[r2SCAN with hybrid band edges] Al0.8B0.2O1.5 gate dielectric on GaN (remark: a learned potential made the glass; this method failed a lab check: barrier for electrons): conduction band offset (barrier for electrons) = 3.154 eV
[r2SCAN+rVV10] film of TiSi2(010) [Cmcm] on tetragonal Zr3GeO8(001) (remark: this method failed a lab check: work of separation): work of separation = 2.41 J m-2
[r2SCAN with HSE06 band edges] HfSiO4 with a crystalline HfNbN2 overlayer, with 4.5 interfacial O atoms per nm² (remark: a learned potential made the glass; doubtful): p-SBH = 4.055 eV
[r2SCAN] Al2O3 with a W3Mn overlayer (remark: a learned potential made the glass): vacuum work function of the electrode cleaved from the insulator = 4.169 eV, rigid work of separation = 2.529 J m-2
[r2SCAN+rVV10 with HSE06 band edges] Os(0001)/MgCO3(10−14) interface: n-SBH = 2.82 eV
[r2SCAN+rVV10] film of CsCl-type TiRe(100) on cubic RuGe(100): closest atomic contact across the interface = 2.42 Å, interface dipole (ID) = 0.07 eV
[r2SCAN+rVV10] film of L21 Co2FeGa(100) on anti-ThCr2Si2-type Gd2BiO2(001): work of separation = 2.86 J m-2, closest atomic contact across the interface = 2.61 Å, contact potential Vc = -1.07 eV
[r2SCAN+rVV10 with HSE06 band edges] Bi(0001)/Y2SiO5(001) interface: n-SBH = 3.66 eV
[r2SCAN+rVV10 with HSE06 band edges] Cu3Au(111)/4H-structured SiC(10−10) interface: n-SBH = 1.82 eV
[r2SCAN+rVV10] film of orthorhombic perovskite SrRuO3(010) on WC-type ZrTe(10-10): closest atomic contact across the interface = 2.67 Å, contact potential Vc = 0.12 eV
[r2SCAN+rVV10] Pb(001) on HfGeO4(112) (scheelite structure): interfacial spacing d = 1.89 Å
[r2SCAN+rVV10 with HSE06 band edges] monolayer GaS/TaC(100) interface (remark: this method failed a lab check: a barrier's change between two contacts, against spectra): n-SBH = 0.314 eV, p-SBH = 2.96 eV
[dielectric-dependent PBE0] Mg0.8Hf0.2O1.2 gate dielectric on 4H-SiC (remark: a learned potential made the glass): calculated electronic band gap of the insulating layer = 5.937 eV
[r2SCAN+rVV10 with HSE06 band edges] rutile-type IrO2(110) contact to cubic NaBr(100) (remark: this method failed a lab check: a barrier's change between two metals on one substrate): n-SBH = 2.99 eV, p-SBH = 2.35 eV
[r2SCAN+rVV10] film of hexagonal TaSi2(0001) on cubic SrPd2(111): work of separation = 2.53 J m-2, closest atomic contact across the interface = 2.40 Å, contact potential Vc = 1.36 eV
[r2SCAN+rVV10 with HSE06 band edges] WSeTe/WTeS heterobilayer: conduction band step from WTeS to WSeTe = 1.126 eV
[r2SCAN+rVV10] Im-3m Nb(110) on I4/mcm Co2B(211): work of separation = 5.07 J m-2, closest atomic contact across the interface = 2.25 Å, contact potential Vc = -0.30 eV
[r2SCAN+rVV10 with HSE06 band edges] H-phase Ti2AlN(0001) contact to cubic CoAl2O4(111) (remark: this method failed a lab check: a barrier's change between two metals on one substrate): n-SBH = 2.32 eV, p-SBH = 2.77 eV
[r2SCAN+rVV10 with HSE06 band edges] Cu(111)/CeO2(111) interface: n-SBH = 0.82 eV
[r2SCAN] HfAl3/ZnSe(001) interface: interface energy per unit area = 0.72 J m-2
[r2SCAN with HSE06 band edges] PdSi/3C-SiC(001) interface (remark: this method failed its lab check): n-SBH = 0.55 eV, p-SBH = 1.67 eV
[r2SCAN+rVV10] C2/c Y2GeO5(20-1) on F-43m AlAs(110): work of separation = 1.12 J m-2, closest atomic contact across the interface = 1.72 Å, interface dipole (ID) = -1.06 eV
[r2SCAN with hybrid band edges] Zr0.6Zn0.4O1.6 gate dielectric on 4H-SiC (remark: a learned potential made the glass; this method failed a lab check: barrier for electrons): conduction band offset (barrier for electrons) = 0.34 eV
[r2SCAN+rVV10] film of C11b TaNi2(110) on rhombohedral B13C2(01-12): work of separation = 4.64 J m-2, closest atomic contact across the interface = 1.96 Å, contact potential Vc = -0.44 eV
[r2SCAN+rVV10] C2/m CuAl(001) on Pm-3m VIr3(100): work of separation = 4.66 J m-2, closest atomic contact across the interface = 2.50 Å, contact potential Vc = -0.74 eV
[r2SCAN] ZrRh3/Ga2AsSb(001) interface: interface energy per unit area = 0.24 J m-2
[r2SCAN+rVV10] film of TiAl3-type NbGa3(001) on cubic FeS2(100): closest atomic contact across the interface = 2.43 Å, interface dipole (ID) = -0.42 eV
[r2SCAN] Si0.7Al0.3O1.35N0.34 gate dielectric on GaN (remark: a learned potential made the glass): density ρ of the insulating film = 2.465 g cm⁻³, optical dielectric constant of the insulator = 2.528
[HSE06 with r2SCAN's spin-orbit shift] Mo0.5W0.5Se2/GaS heterobilayer: calculated energy gap of GaS = 3.297 eV, calculated energy gap of Mo0.5W0.5Se2 = 1.759 eV
[r2SCAN] Te impurity in Pd at T = 700 K: Gibbs energy of GB segregation = -0.585 eV, ΔE_seg (deepest site) = -0.922 eV, volume change per solute atom = 5.406 Å³
[r2SCAN with HSE06 band edges] HfO2 with a crystalline Mo3Ag overlayer, with 7 interfacial O atoms per nm² (remark: a learned potential made the glass; doubtful): p-SBH = 3.273 eV
[r2SCAN] YSi/InGaP2(110) interface: interface energy per unit area = -0.33 J m-2